HSE predicts that a (100) slab of orthorhombic Sc2Mo3O12 (O-terminated, with O and MoO beneath, from the bulk band edges) has an electron affinity of 4.20 eV.
HSE predicts that a (010) slab of Ba2V2O7 in No. 2 (O-terminated, with O, O, O and BaO beneath, from the bulk band edges) has an electron affinity of 2.96 eV.
HSE predicts that a (130) slab of K2MnS2 in No. 72 (K-terminated, with a half layer of S and KS beneath, from the bulk band edges) has an electron affinity of -0.13 eV.
HSE gives a (100) slab of CaLa2Se4 in No. 122 (terminated by a half layer of Ca, with 2 Se beneath, from the bulk band edges) an electron affinity of 2.37 eV.
HSE predicts that a (11-23) slab of CaZn3(CO3)4 in No. 155 (O-terminated, with 2 O and C beneath, from the bulk band edges) has an electron affinity of 1.67 eV.
r²SCAN predicts that the (001) surface of LiBS2O8 in Pc (ending in half a plane of O over O, half a plane of O and S, from the bulk band edges) has an electron affinity of 2.67 eV.
r2SCAN+rVV10 gives a (001) slab of I-Cu2WS4 in No. 121 (terminated by 2 S, with Cu2W beneath, from the bulk band edges) an electron affinity of 4.23 eV.
r²SCAN predicts that a (010) slab of wurtz-stannite Cu2FeSiS4 (Cu2S2-terminated, with SiS beneath, from the bulk band edges) has an electron affinity of 4.29 eV.
HSE gives a (010) slab of CuC2N3 in No. 63 (N-terminated, with 2 C beneath, from the bulk band edges) an electron affinity of 3.37 eV.
r2SCAN+U gives a (110) slab of NiSb2F8 in No. 15 (terminated by 2 F, with Sb beneath, from the bulk band edges) an electron affinity of 3.94 eV.
r²SCAN predicts that a (10-10) slab of Na3Ca3GaP4 in No. 186 (Ca-terminated, with 2 Na beneath, from the bulk band edges) has an electron affinity of 1.34 eV.
HSE predicts that a (001) slab of Dy2O2(SO4) in No. 15 (Dy-terminated, with O beneath, from the bulk band edges) (remark: 4f levels left out) has an electron affinity of -0.64 eV.